Computed values

When the (111) surface of YbRh2 (Fd-3m) (ending in half a plane of Rh over Yb) is calculated with r2SCAN, the moment within spheres of topmost atoms (Yb) is 0.31 μB.
When the (10-1) surface of YFeSi2 (P21/m) (ending in Si over Si and Fe) is calculated with r2SCAN, the moment within spheres of topmost atoms (Fe) is 0.83 μB.
When the (100) Cu1 F6 Sr2 surface (Cmce) (top layer half a plane of Cu, then 2 F) is calculated with r2SCAN, the moment within spheres of topmost atoms (Cu) is 0.73 μB.
When the (110) Cl3 Gd2 N1 surface (Pbcn) (top layer half a plane of Cl, then Cl, pattern: 2 of 2 that end so) is calculated with r2SCAN, the moment within spheres of topmost atoms (Gd) is 6.83 μB.
We ran r2SCAN on the (100) surface of Fe4Al3Ge (P4/mmm) (ending in half a plane of Fe over Al3Ge) and found that its moment within spheres of topmost atoms (Fe) is 2.92 μB.
When the (100) O6 Ta1 V2 surface (P4$_2$/mnm) (top layer 3 O, then TaV$_2$) is calculated with r2SCAN, the moment within spheres of topmost atoms (V) is 0.86 μB.
We ran r2SCAN on the (100) Al1 Co3 Y3 surface (Cmcm) (top layer Al1 Co3 Y3, then Al1 Co3 Y3) and found that its moment within spheres of topmost atoms (Co) is 1.48 μB.
When beta-CuB₄O₇(110) surface (terminated by BO over 3 O) is calculated with r2SCAN, the moment within spheres of topmost atoms (Cu) is 0.70 μB.
When the (110) A15 V$_3$Au surface (top layer half a plane of Au, then V) is calculated with r2SCAN, the moment within spheres of topmost atoms (V) is 2.09 μB.
We ran r2SCAN on the (111) surface of Fe3Pt (Fm-3m) (ending in half a plane of Fe over Fe and Pt) and found that its moment within spheres of topmost atoms (Fe) is 3.02 μB and its moment within spheres of topmost atoms (Pt) is 0.53 μB.